Computed values

Q: What does rev-vdW-DF2 give for a PF3 adsorbate layer on Si-terminated IrSi(011), indexed with b < a < c (1.57 nm² cell)?
A: The eΦ at an adsorbate coverage of 4.4 per nm² is 5.32 eV, the average Bader charge per adsorbate at a coverage of 4.4 nm⁻² is 0.05 e, the eΦ at an adsorbate coverage of 5.1 per nm² is 5.34 eV and the average Bader charge per adsorbate at a coverage of 5.1 nm⁻² is 0.06 e.

Q: What does r2SCAN+rVV10 give for an inhibitor layer of 1,2,4-triazole (bound by triazole → C2H2N3* + ½ H2) on clean TiN (100) facet (1.78 nm² cell, 0.6 molecules per nm²)?
A: The work function φ is 3.45 eV.

Q: What does r2SCAN+rVV10 give for pseudomorphic ruthenium on tantalum (100) (2 monolayers)?
A: The work function, φ is 4.81 eV, the closest film–substrate contact to Ta, first film layer is 2.79 angstrom, the Bader partial charge per atom in the first layer is -0.48 e, the absolute Hirshfeld spin moment per atom of the top layer is 0.00 μB and the d-band centre of the outermost atomic layer, referenced to the Fermi energy is -1.43 eV.

Task: estimate the rev-vdW-DF2 result for an adlayer of NO on Ir(111) (1.03 nm² cell).
Answer: eΦ at an adsorbate coverage of 1.0 per nm² 5.92 eV, average Bader charge per adsorbate at a coverage of 1.0 nm⁻² -0.52 e, eΦ at an adsorbate coverage of 3.9 per nm² 6.01 eV, average Bader charge per adsorbate at a coverage of 3.9 nm⁻² -0.43 e, eΦ at an adsorbate coverage of 5.8 per nm² 5.63 eV and average Bader charge per adsorbate at a coverage of 5.8 nm⁻² -0.37 e

Task: estimate the PBEsol on rescaled r2SCAN geometries result for an unsupported 0.63-nm-thick nanosheet with (110) faces, made of RuAl intermetallic (No. 221) (3 atomic layers) (remark: this method missed its lab check on elements' work functions).
Answer: electron work function 4.81 eV

Task: estimate the r2SCAN+rVV10 result for a full inhibitor layer of acetone (bound by acetone → C3H5O* + ½ H2) on clean (111) surface of copper (1.48 nm² cell, 4.7 molecules per nm²) (remark: the full layer is unfavourable at 200 °C and 100 Pa).
Answer: work function φ 3.16 eV

Q: What does rev-vdW-DF2 give for HCOO-covered W(110) (1.14 nm² cell) (remark: lies above a mixture of thinner and denser layers in rev-vdW-DF2)?
A: The eΦ at an adsorbate coverage of 2.6 per nm² is 4.42 eV, the average Bader charge per adsorbate at a coverage of 2.6 nm⁻² is -1.39 e, the eΦ at an adsorbate coverage of 3.5 per nm² is 3.77 eV, the average Bader charge per adsorbate at a coverage of 3.5 nm⁻² is -0.70 e, the eΦ at an adsorbate coverage of 5.3 per nm² is 3.39 eV and the average Bader charge per adsorbate at a coverage of 5.3 nm⁻² is -0.70 e.

Q: What does PBEsol on rescaled r2SCAN geometries give for an unsupported Ø 0.47 nm nanowire with [010] axial orientation, made of rhodium silicide RhSi (No. 62) (4 atoms per repeat, as Rh2Si2) (remark: this method missed its lab check on elements' work functions)?
A: The electron work function is 3.74 eV.

Q: What does r2SCAN+rVV10 give for pseudomorphic Zr on monolayer MoS2 (1 monolayer)?
A: The work function, φ is 4.04 eV, the closest film–substrate contact to S, first film layer is 2.52 angstrom, the Bader partial charge per atom in the first layer is 0.71 e, the absolute Hirshfeld spin moment per atom of the top layer is 0.91 μB and the d-band centre of the outermost atomic layer, referenced to the Fermi energy is 1.24 eV.

Q: What does rev-vdW-DF2 give for an adlayer of chd on Ru(0001) (1.02 nm² cell, chd: 1,3-cyclohexadiene) (remark: at best metastable in rev-vdW-DF2)?
A: The eΦ at an adsorbate coverage of 1.0 per nm² is 4.21 eV and the average Bader charge per adsorbate at a coverage of 1.0 nm⁻² is -0.30 e.

Q: What does PBEsol on rescaled r2SCAN geometries give for an unsupported 0.62-nm-thick nanosheet with (111) faces, made of nickel silicide NiSi2 (No. 225) (6 atomic layers, both faces Si-terminated and cut 0.78 Å above the next Ni layer, with 8 O atoms/nm² adsorbed in an ordered layer on the top face) (remark: this method missed its lab check on elements' work functions)?
A: The average work function of the top and bottom surfaces is 5.37 eV.

Task: estimate the r2SCAN+rVV10 result for pseudomorphic palladium on gold (100) (1 monolayer).
Answer: work function, φ 5.05 eV, closest film–substrate contact to Au, first film layer 2.78 angstrom, Bader partial charge per atom in the first layer 0.00 e, absolute Hirshfeld spin moment per atom of the top layer 0.00 μB and d-band centre of the outermost atomic layer, referenced to the Fermi energy -1.43 eV

Q: What does rev-vdW-DF2//r2SCAN+rVV10 give for initially unpassivated aluminum (100) surface with oxygen adsorbed to an areal density of 9.4 atoms/nm² (1.27 nm² cell) (remark: a rebuilt layer, which a real surface needn't reach; r2SCAN+rVV10 missed its lab check on level shifts)?
A: The E_vac − EF is 3.99 eV and the Φ(modified) − Φ(unmodified) is -0.45 eV.

Task: estimate the rev-vdW-DF2 result for an adlayer of atomic O on Si/Ti-terminated C54-TiSi2(131) (axes a < b < c) (1.11 nm² cell) (remark: the surface itself rearranges; lies above a mixture of thinner and denser layers in rev-vdW-DF2).
Answer: eΦ at an adsorbate coverage of 13.6 per nm² 5.28 eV and average Bader charge per adsorbate at a coverage of 13.6 nm⁻² -1.52 e

Q: What does RPBE on rescaled r2SCAN geometries give for an unsupported Ø 0.48 nm nanowire with [110] axial orientation, made of Ag (No. 225) (3 atoms per repeat) (remark: this method missed its lab check on elements' work functions)?
A: The electron work function is 4.28 eV.

Task: estimate the rev-vdW-DF2 result for CN adlayer on the Al/Rh-terminated RhAl(110) surface (1.01 nm² cell).
Answer: eΦ at an adsorbate coverage of 1.0 per nm² 5.27 eV, average Bader charge per adsorbate at a coverage of 1.0 nm⁻² -0.87 e, eΦ at an adsorbate coverage of 3.0 per nm² 5.76 eV, average Bader charge per adsorbate at a coverage of 3.0 nm⁻² -0.84 e, eΦ at an adsorbate coverage of 4.0 per nm² 6.09 eV and average Bader charge per adsorbate at a coverage of 4.0 nm⁻² -0.83 e

Task: estimate the r2SCAN+rVV10 result for pseudomorphic Ni on clean TaC(100) (3 monolayers).
Answer: work function, φ 4.10 eV, closest film–substrate contact to C, first film layer 1.86 angstrom, Bader partial charge per atom in the first layer -0.04 e, absolute Hirshfeld spin moment per atom of the top layer 1.06 μB and d-band centre of the outermost atomic layer, referenced to the Fermi energy -2.01 eV

Task: estimate the rev-vdW-DF2 result for SiF-covered Rh(111) (1.01 nm² cell).
Answer: eΦ at an adsorbate coverage of 7.9 per nm² 5.98 eV, average Bader charge per adsorbate at a coverage of 7.9 nm⁻² 0.86 e, eΦ at an adsorbate coverage of 9.9 per nm² 5.98 eV, average Bader charge per adsorbate at a coverage of 9.9 nm⁻² 0.86 e, eΦ at an adsorbate coverage of 12.9 per nm² 6.33 eV and average Bader charge per adsorbate at a coverage of 12.9 nm⁻² 0.67 e

Q: What does rev-vdW-DF2//r2SCAN+rVV10 give for the initially bare NiSi(010) surface (Pnma, shortest axis b) at an adsorbed H coverage of 0.9 nm⁻² (1.13 nm² cell) (remark: the starting surface has a lower form)?
A: The E_vac − EF is 4.89 eV and the Φ(modified) − Φ(unmodified) is 0.02 eV.

Q: What does rev-vdW-DF2 give for SiH-covered Ni(111) (0.85 nm² cell) (remark: the surface itself rearranges)?
A: The eΦ at an adsorbate coverage of 14.2 per nm² is 4.48 eV and the average Bader charge per adsorbate at a coverage of 14.2 nm⁻² is 0.30 e.

Task: estimate the rev-vdW-DF2 result for an adlayer of WCp on Si-terminated tetragonal WSi2(112) (1.66 nm² cell).
Answer: eΦ at an adsorbate coverage of 2.4 per nm² 3.54 eV, average Bader charge per adsorbate at a coverage of 2.4 nm⁻² 0.13 e, eΦ at an adsorbate coverage of 3.0 per nm² 3.54 eV, average Bader charge per adsorbate at a coverage of 3.0 nm⁻² 0.10 e, eΦ at an adsorbate coverage of 3.6 per nm² 3.50 eV and average Bader charge per adsorbate at a coverage of 3.6 nm⁻² 0.09 e

Q: What does rev-vdW-DF2 give for an adlayer of TiCp on Al-terminated Al3Ti(110) (1.4 nm² cell) (remark: the program warned about an electronic state)?
A: The eΦ at an adsorbate coverage of 1.4 per nm² is 3.95 eV, the average Bader charge per adsorbate at a coverage of 1.4 nm⁻² is 0.41 e and the eΦ at an adsorbate coverage of 4.3 per nm² is 3.51 eV.

Q: What does r2SCAN+rVV10 give for one iridium atom on free-standing graphene with a single carbon vacancy whose 3 rim atoms are replaced by nitrogen (where it lands, in a periodic sheet of 71 atoms)?
A: The work function of the face carrying the atom is 4.03 eV.

Task: estimate the r2SCAN+rVV10 result for pseudomorphic palladium on platinum (110) (3 monolayers) (remark: the slab's magnetism may be an artefact).
Answer: work function, φ 4.81 eV, closest film–substrate contact to Pt, first film layer 2.75 angstrom, Bader partial charge per atom in the first layer 0.10 e, absolute Hirshfeld spin moment per atom of the top layer 0.41 μB and d-band centre of the outermost atomic layer, referenced to the Fermi energy -1.78 eV

Task: estimate the rev-vdW-DF2 result for a layer of adsorbed CHC on Si-terminated ZrSi2(021) (lattice parameters c < a < b) (0.92 nm² cell).
Answer: eΦ at an adsorbate coverage of 1.1 per nm² 4.71 eV, average Bader charge per adsorbate at a coverage of 1.1 nm⁻² -2.16 e, eΦ at an adsorbate coverage of 2.2 per nm² 4.49 eV, average Bader charge per adsorbate at a coverage of 2.2 nm⁻² -2.17 e, eΦ at an adsorbate coverage of 3.3 per nm² 4.30 eV and average Bader charge per adsorbate at a coverage of 3.3 nm⁻² -2.18 e

Task: estimate the rev-vdW-DF2 result for N(CH3)2-covered Mo(321) (1.11 nm² cell).
Answer: eΦ at an adsorbate coverage of 3.6 per nm² 3.26 eV, average Bader charge per adsorbate at a coverage of 3.6 nm⁻² -0.52 e, eΦ at an adsorbate coverage of 4.5 per nm² 3.07 eV, average Bader charge per adsorbate at a coverage of 4.5 nm⁻² -0.52 e, eΦ at an adsorbate coverage of 5.4 per nm² 3.00 eV and average Bader charge per adsorbate at a coverage of 5.4 nm⁻² -0.54 e

Task: estimate the DFT (r2SCAN) result for an unsupported 3.13-nm-thick nanosheet with (001) faces, made of molybdenum silicide MoSi2 (No. 139) (24 atomic layers, both faces Si-terminated and cut 1.29 Å above the next Mo layer) (remark: this method missed its lab check on elements' work functions).
Answer: electron work function 4.60 eV

Q: What does rev-vdW-DF2 give for an adlayer of CoCp on Co/Si-terminated CoSi2(110) (1.21 nm² cell)?
A: The eΦ at an adsorbate coverage of 3.3 per nm² is 3.69 eV and the average Bader charge per adsorbate at a coverage of 3.3 nm⁻² is -0.92 e.

Q: What does rev-vdW-DF2 give for CHC adlayer on the Hf/N-terminated HfN(100) surface (1.03 nm² cell)?
A: The eΦ at an adsorbate coverage of 2.9 per nm² is 3.83 eV, the average Bader charge per adsorbate at a coverage of 2.9 nm⁻² is -0.86 e, the eΦ at an adsorbate coverage of 4.9 per nm² is 4.01 eV, the average Bader charge per adsorbate at a coverage of 4.9 nm⁻² is -0.75 e, the eΦ at an adsorbate coverage of 5.8 per nm² is 3.93 eV and the average Bader charge per adsorbate at a coverage of 5.8 nm⁻² is -0.77 e.

Q: What does r2SCAN+rVV10 give for pseudomorphic cobalt on tantalum (110) (1 monolayer)?
A: The work function, φ is 3.82 eV, the closest film–substrate contact to Ta, first film layer is 2.51 angstrom, the Bader partial charge per atom in the first layer is -0.35 e, the absolute Hirshfeld spin moment per atom of the top layer is 1.73 μB and the d-band centre of the outermost atomic layer, referenced to the Fermi energy is -1.60 eV.

Task: estimate the rev-vdW-DF2 result for O/Mo5Si3(110) adlayer system with atomic O on the Si termination (1.01 nm² cell).
Answer: eΦ at an adsorbate coverage of 8.0 per nm² 5.38 eV, average Bader charge per adsorbate at a coverage of 8.0 nm⁻² -1.51 e, eΦ at an adsorbate coverage of 9.9 per nm² 5.66 eV and average Bader charge per adsorbate at a coverage of 9.9 nm⁻² -1.47 e

Task: estimate the rev-vdW-DF2 result for SiH on Ni-terminated delta-Ni2Si(100), cell setting b < a < c (1.05 nm² cell) (remark: the surface itself rearranges).
Answer: eΦ at an adsorbate coverage of 13.4 per nm² 4.35 eV, average Bader charge per adsorbate at a coverage of 13.4 nm⁻² 0.24 e, eΦ at an adsorbate coverage of 15.3 per nm² 4.04 eV and average Bader charge per adsorbate at a coverage of 15.3 nm⁻² 0.19 e